## monoclinic ZrO2, (Ti_{Zr} + C_{O}) complex, charge +1, spin 1/2, on the O site with 3 Zr at a mean 2.09 Å, about C1 symmetry, nucleus: Zr with 6 O at 2.04 to 2.28 Å and 1 C at 2.69 Å, 2.69 Å from the atom with the most spin
r2SCAN on HSE06 geometries results
remark: not checked against measurements; this charge is never the stable one
⁹¹Zr nuclear quadrupole coupling constant (NQCC): -51.3 MHz